S on one Si site 0.3 Å below the Si-terminated C49-TiSi₂(021) surface, axes a < c < b, S relaxes off the site by BEEF-vdW on rescaled rev-vdW-DF2 geometries (remark: the same calculation in rev-vdW-DF2 missed its lab check on pure metals; the real surface would probably be partly covered by its own adatoms) => reaction energy for substituting S for Si, consuming H₂S(g) and releasing H₂(g) and Si(s) -1.51 eV, solute segregation energy (zero at the corresponding site 5.1 Å deep, negative where this site is more stable) -2.20 eV